Simulation summary

Calculations on Sr6Mn2RuO12 (C2/m, no. 12) with r2SCAN+U yield an electronic density of states at the Fermi level N(EF) of 0.040 per eV per atom.

With r2SCAN+U, we obtain for Cs2Ba2NpO6 (C2/m, no. 12) a ΔE_hull of 28 meV/atom and a ρ_calc of 5.63 g/cc.

Calculations on NiAl5 (P4/mmm) with r2SCAN yield a R(450 nm) of 82 %, a R(550 nm) of 82 %, a R(633 nm) of 79 % and a R(650 nm) of 79 %.

Calculations on Hf4NbPd3 (P4/mmm) with r2SCAN yield a N_5d(EF) of Hf in states/(eV·Hf atom) of 1.11, a N_4d(EF) of Nb in states/(eV·Nb atom) of 1.42 and a N_4d(EF) of Pd in states/(eV·Pd atom) of 0.29.

With r2SCAN+rVV10, we obtain for KBa4Sb3O (I4/mcm, no. 140) a calculated min. direct gap of 1.33 eV and a calculated energy gap including spin-orbit interaction of 1.25 eV.

Calculations on GdInTe2 (R-3m) with r2SCAN+rVV10 yield an In quadrupolar coupling magnitude of 15.8 MHz, a highest zero-field quadrupole resonance frequency of the In nuclei of 2.63 MHz, a zz component of the Te electric-field-gradient tensor in its principal axis system of 5.05 ×10²¹ V/m² and an asymmetry parameter of the electric field gradient at Te of 0.00.

Calculations on HfPd8Sn2 (C2/m, no. 12) with r2SCAN yield a zz component of the Hf electric-field-gradient tensor in its principal axis system of -6.06 ×10²¹ V/m², an asymmetry parameter of the electric field gradient at Hf of 0.38, a Hf quadrupolar coupling magnitude of 494 MHz, a highest zero-field quadrupole resonance frequency of the Hf nuclei of 104 MHz, a zz component of the Sn electric-field-gradient tensor in its principal axis system of 9.88 ×10²¹ V/m² and an asymmetry parameter of the electric field gradient at Sn of 0.84.

Calculations on GaBi (P-1, no. 2) with r2SCAN+rVV10 yield a density of states at the Fermi energy including spin-orbit interaction of 0.40 per eV per atom.

Calculations on CaCoC2 (Cc, no. 9) with r2SCAN yield an average volume of calcium atoms by Bader partitioning of 12.1 Å^3 and an average volume of cobalt atoms by Bader partitioning of 13.7 Å^3.

Calculations on MgCuSi2As4 (I-4) with r2SCAN yield a calculated VBM–CBM gap of 0.0 eV.

Calculations on BaIrZnAl2 (P4/mmm) with r2SCAN yield an occupation n_5p per Ba atom of 5.9, a centre of gravity of the occupied Ba 5p states with respect to the Fermi energy of -14.08 eV, an occupation n_5d per Ir atom of 8.3, a centre of gravity of the occupied Ir 5d states with respect to the Fermi energy of -3.72 eV, an occupation n_3d per Zn atom of 10 and a centre of gravity of the occupied Zn 3d states with respect to the Fermi energy of -7.42 eV.

Calculations on Y2Mg3Cu9 (C222, no. 21) with r2SCAN yield an occupation n_4d per Y atom of 2.5, a centre of gravity of the occupied Y 4d states with respect to the Fermi energy of -2.44 eV, an occupation n_3d per Cu atom of 9.8 and a centre of gravity of the occupied Cu 3d states with respect to the Fermi energy of -3.12 eV.